DFT results

crystal	system	theory	remark	result
InGaZnO4 (amorphous, low density, 5.24 g/cm³)	In atom (bonded to 5 O; 3.81 Å from the defect) at interstitial H (charge -1; as H on metal; nearest metals Ga at 1.6 Å, In at 2.0 Å, Ga at 2.9 Å, Ga at 3.1 Å and Ga at 3.1 Å)	r²SCAN	such values missed their lab check, which had only other elements; a learned potential made the glass; usually not the lowest form at this charge; the sign means little, as η is near 1	nuclear quadrupole interaction constant C_Q(¹¹⁵In) 193 MHz; η_Q 0.90
amorphous In2O3	In atom (bonded to 6 O; 2.51 Å from the defect) at interstitial H (charge -1; as H on metal; nearest metals In at 1.8 Å, In at 2.0 Å, In at 2.5 Å, In at 3.3 Å and In at 3.7 Å)	r²SCAN	such values missed their lab check, which had only other elements; a learned potential made the glass; usually not the lowest form at this charge; the sign means little, as η is near 1	nuclear quadrupole interaction constant C_Q(¹¹⁵In) -202 MHz; η_Q 0.91
non-crystalline In–Ga–Zn oxide with [In]:[Ga]:[Zn] = 2:1:3	In atom (with a share of the trapped electrons; neighbours O at 2.08, 2.09, 2.34 and 2.46 Å; nearest metal Ga at 2.62 Å; 2.65 Å from the defect) at interstitial H (charge -1; as a hydroxyl; nearest metals Zn at 2.4 Å, Zn at 2.5 Å, In at 2.6 Å, In at 2.6 Å and In at 2.7 Å)	r²SCAN	such values missed their lab check, which had only other elements; a learned potential made the glass; metals trap two of the electrons, and in HSE06 such forms are almost never as stable as charge +1; includes a lasting rearrangement of the glass; the sign means little, as η is near 1	nuclear quadrupole interaction constant C_Q(¹¹⁵In) 283 MHz; η_Q 0.87
non-crystalline In–Ga–Zn oxide with [In]:[Ga]:[Zn] = 3:1:1	In atom (bonded to 5 O; 3.15 Å from the defect) at interstitial H (charge -1; as a hydroxyl; nearest metals In at 2.5 Å, Zn at 2.7 Å, In at 2.7 Å, In at 2.8 Å and In at 3.1 Å)	LAK on r2SCAN geometries	such values missed their lab check, which had only other elements; a learned potential made the glass; it may ionize in a larger cell; metals trap two of the electrons, and in HSE06 such forms are almost never as stable as charge +1; includes a lasting rearrangement of the glass	nuclear quadrupole interaction constant C_Q(¹¹⁵In) 195 MHz
non-crystalline In–Ga–Zn oxide with [In]:[Ga]:[Zn] = 2:1:2	In atom (with a share of the trapped electrons; neighbours O at 2.16, 2.17, 2.20 and 2.25 Å; H at 2.32 Å; nearest metal In at 2.88 Å; 2.04 Å from the defect) at an O vacancy holding one H (charge -1; as H on metal; the missing O was bonded to 2 In, 1 Ga and 1 Zn; nearest metals Zn at 1.9 Å, In at 2.0 Å, In at 2.5 Å, Ga at 2.6 Å and Zn at 3.2 Å)	LAK on r2SCAN geometries	such values missed their lab check, which had only other elements; a learned potential made the glass; metals trap two of the electrons, and in HSE06 such forms are almost never as stable as charge +1	nuclear quadrupole interaction constant C_Q(¹¹⁵In) 261 MHz; η_Q 0.42
a-InGaO (In:Ga = 3:1)	In atom (bonded to 6 O; 3.42 Å from the defect) at an O vacancy holding one H (charge +1; as H on metal; the missing O was bonded to 4 In; nearest metals In at 2.0 Å, In at 2.4 Å, In at 2.5 Å, In at 2.6 Å and In at 3.2 Å)	r²SCAN	such values missed their lab check, which had only other elements; a learned potential made the glass	nuclear quadrupole interaction constant C_Q(¹¹⁵In) 199 MHz; η_Q 0.29
non-crystalline In–Ga–Zn oxide with [In]:[Ga]:[Zn] = 3:1:2	In atom (bonded to 5 O at 2.09 to 2.27 Å), non-defective cell, melt-quench realization 1	r2SCAN with semicore states	such values missed their lab check, which had only other elements; a learned potential made the glass	nuclear quadrupole interaction constant C_Q(¹¹⁵In) 282 MHz
non-crystalline In–Ga–Zn oxide with [In]:[Ga]:[Zn] = 3:2:1	In atom (with a share of the trapped electrons; neighbours O at 2.08, 2.20 and 2.32 Å; nearest metal In at 3.14 Å; 1.65 Å from the defect) at an O vacancy (charge 0; the missing O was bonded to 2 In and 1 Ga; nearest metals In at 1.7 Å, In at 1.8 Å, Ga at 2.4 Å, In at 3.0 Å and Ga at 3.4 Å)	HSE06 on r2SCAN geometries	such values missed their lab check, which had only other elements; a learned potential made the glass	nuclear quadrupole interaction constant C_Q(¹¹⁵In) -356 MHz; η_Q 0.87